Calculated properties

Crystal  Symmetry  Case  Method  Remark  Surface energy γ [J/m^2]
VHfTaC$_{3}$(1 0 0) surface  I4mm  7.8 Å thick  r2SCAN meta-GGA  -  3.21
Hg$_{3}$STe$_{2}$(1 0 0) surface  Cmc2$_{1}$  13.4 Å thick  DFT (PBEsol)  -  0.15
Nb$_{2}$TiMoC$_{4}$(1 0 0) surface  I-4m2  11.0 Å thick  HSE06 hybrid DFT  doubtful: it includes the strain energy of another functional's geometry  1.50
Cd$_{5}$HgO$_{6}$(0 1 0) surface  C2/m  15.0 Å thick  HSE06 hybrid DFT  doubtful: it includes the strain energy of another functional's geometry  1.37